DFT results

When gaseous IrCp(CO)(NCMe) (name: (acetonitrile)(carbonyl)(cyclopentadienyl)iridium) is calculated with ωB97M-V//ωB97X-D3(BJ), the Ir(5d) character of the hole left by vertical ionisation is 26 % and the N(2p) character of the hole left by vertical ionisation is 14 %.